Compound  Space group  Functional  Result
orthorhombic TlH2AsO4  Fdd2  r2SCAN meta-GGA  electrons per atom (filled shells, As 4s) 0.6; band centre from the valence band top (filled shells, As 4s) -8.80 eV; electrons per atom (filled shells, As 4p) 1.2; band centre from the valence band top (filled shells, As 4p) -4.77 eV; electrons per atom (filled shells, O 2p) 4.9; band centre from the valence band top (filled shells, O 2p) -2.62 eV
FeCoNiGa  F-43m  r2SCAN meta-GGA  electrons per atom (filled shells, Fe 3d) 6.6; band centre from the Fermi level (filled shells, Fe 3d) -3.80 eV; electrons per atom (filled shells, Co 3d) 7.8; band centre from the Fermi level (filled shells, Co 3d) -2.91 eV; electrons per atom (filled shells, Ni 3d) 8.8; band centre from the Fermi level (filled shells, Ni 3d) -2.76 eV